DFT results

* In₂Pd₃IrLa₂ (P3m1): DFT-r2SCAN width of the hyperbolic frequency range 0.00 eV, mean imaginary dielectric constant ε₂ due to interband transitions at wavelengths of 800 to 2500 nm 39
* ZnPtCa (P6₃/mmc): DFT-r2SCAN width of the hyperbolic frequency range 0.17 eV, mean imaginary dielectric constant ε₂ due to interband transitions at wavelengths of 800 to 2500 nm 14
* BiIn₂ (I4/mmm): r2SCAN+rVV10 width of the hyperbolic frequency range 0.00 eV, mean imaginary dielectric constant ε₂ due to interband transitions at wavelengths of 800 to 2500 nm 52
* AlPdNi₄P (P4/mmm): DFT-r2SCAN width of the hyperbolic frequency range 0.00 eV, mean imaginary dielectric constant ε₂ due to interband transitions at wavelengths of 800 to 2500 nm 44
* AuCuY₂ (P2₁/m): DFT-r2SCAN width of the hyperbolic frequency range 0.00 eV, mean imaginary dielectric constant ε₂ due to interband transitions at wavelengths of 800 to 2500 nm 43
* AgPtPd₂B (P4/mmm): DFT-r2SCAN width of the hyperbolic frequency range 0.00 eV, mean imaginary dielectric constant ε₂ due to interband transitions at wavelengths of 800 to 2500 nm 42
* CaSc3Ru2 (P4/mmm): DFT-r2SCAN width of the hyperbolic frequency range 0.00 eV, mean imaginary dielectric constant ε₂ due to interband transitions at wavelengths of 800 to 2500 nm 28
* Pd₃Ba₂Si₅ (Ibam): DFT-r2SCAN width of the hyperbolic frequency range 0.00 eV, mean imaginary dielectric constant ε₂ due to interband transitions at wavelengths of 800 to 2500 nm 36
* PtNb₂Ta₅ (C2/m): DFT-r2SCAN width of the hyperbolic frequency range 0.00 eV, mean imaginary dielectric constant ε₂ due to interband transitions at wavelengths of 800 to 2500 nm 65
* Ga₃Rh₂RuMg₃ (P6̄2m): DFT-r2SCAN width of the hyperbolic frequency range 0.00 eV, mean imaginary dielectric constant ε₂ due to interband transitions at wavelengths of 800 to 2500 nm 43
* MoW₂Ta₃ (P4/mmm): DFT-r2SCAN width of the hyperbolic frequency range 0.00 eV, mean imaginary dielectric constant ε₂ due to interband transitions at wavelengths of 800 to 2500 nm 25
* Zn₄Pd₃MgLa₂ (P4̄m2): DFT-r2SCAN width of the hyperbolic frequency range 0.00 eV, mean imaginary dielectric constant ε₂ due to interband transitions at wavelengths of 800 to 2500 nm 47